Calculated properties

Task: estimate the result of a mean-field microkinetic model on optB88-vdW//rev-vdW-DF2 (worse than guessing on published processes) for thermal ALD, film: Ti5Si3, starting surface: Ti5Si3(0001), mixed Si/Ti termination, pulse sequence: TiCl4, SiH3CH3 (doses: 10 Pa for 2 s then 100 Pa for 10 s, with 5 s purges) (remark: this model missed its lab check; saturation is unsure, as dense layers rebuild the surface; no growth of Ti5Si3, with solid SiC favoured; that may be false, as this functional puts deposition too far uphill).
Answer: net number of Si atoms deposited per unit area per cycle at 300 °C 0.00 atoms/nm², net number of Ti atoms deposited per unit area per cycle at 300 °C 0.00 atoms/nm², net number of Si atoms deposited per unit area per cycle at 400 °C 0.00 atoms/nm² and net number of Ti atoms deposited per unit area per cycle at 400 °C 0.00 atoms/nm²